Computed values

With MACE-MPA-0 (machine-learned potential), we obtain for the (100) face of BiYO2Te [I4mm] (3.9 Å film) a surface energy of 0.53 J/m². With DFT (PBE), we obtain for the (10-10) surface of α-MnTe [P63/mmc] (11.0 Å film) (remark: not the ground state) a surface energy of 0.41 J/m². With DFT (r2SCAN), we obtain for the (100) face of Li2MgZrO4 [I-4m2] (4.2 Å film) a surface energy of 0.93 J/m². With DFT (PBEsol), we obtain for the (010) surface of Ba2GeSi [Amm2] (5.0 Å film) a surface energy of 0.74 J/m². With DFT (PBEsol), we obtain for the (11-20) face of ordered Mg0.5Cd0.25Zn0.25O [P3m1] (5.0 Å film) a surface energy of 1.12 J/m². With DFT-LDA, we obtain for the (110) surface of ZrHfN2 [P4/mmm] (4.5 Å film) (remark: doubtful: it includes the strain energy of another functional's geometry) a surface energy of 2.01 J/m². Calculations on the (10-11) face of GST124 [R-3m] (3.7 Å film) with DFT (PBEsol) yield a surface energy of 0.43 J/m². Calculations on the (010) face of ordered GeS0.5Te0.5 [Cm] (4.0 Å film) with SevenNet-0 (machine-learned potential) yield a surface energy of 0.17 J/m². Calculations on the (010) surface of Nb2AsP [Imm2] (5.1 Å film) with DFT (PBE) (remark: doubtful: it includes the strain energy of another functional's geometry) yield a surface energy of 2.47 J/m². Calculations on the (100) surface of HfWTe8 [P422] (13.0 Å film) with DFT (PBE) (remark: doubtful: it includes the strain energy of another functional's geometry) yield a surface energy of 0.11 J/m². With EAM (force field), we obtain for the (11-20) face of ZrTi2 [P-6m2] (7.0 Å film) a surface energy of 1.30 J/m². Calculations on the (111) face of L12 MnPt3 (8.9 Å film) with MACE-MPA-0 (machine-learned potential) yield a surface energy of 1.67 J/m². With Stillinger-Weber (force field), we obtain for the (11-20) face of ordered Cd0.5Hg0.5S [R3m] (8.3 Å film) a surface energy of 0.79 J/m². With DFT (r2SCAN), we obtain for the (10-10) surface of MoN [P63/mmc] (7.4 Å film) a surface energy of 2.29 J/m². With PW91, we obtain for the (11-20) face of B2NP [R3m] (4.3 Å film) (remark: doubtful: it includes the strain energy of another functional's geometry) a surface energy of 0.94 J/m². With DFT-LDA, we obtain for the (001) face of LiAg2 [P2/m] (6.7 Å film) a surface energy of 1.05 J/m².